Simulation summary

WC gives a sheet of WTe2 (+3% uniaxial strain along a shortest lattice vector) an electron effective mass of 0.30 electron masses.
Experimentally, SSeZr (P-3m1) has a band gap of 1.46 eV (single crystal, n-type, approximate). LDA predicts that SSeZr in P3m1, no. 156 (using the SnSSe cell parameters) has a theoretical band gap of 0.29 eV.